According to r²SCAN+rVV10, Ag5ScIn4Se10 in I-42d has an average volume per atom of 27.6 Å³/atom.
At the r2SCAN level, Y2TaO8P in I-4m2, No. 119 shows an electronic contribution to the dielectric constant from r2SCAN of 3.38.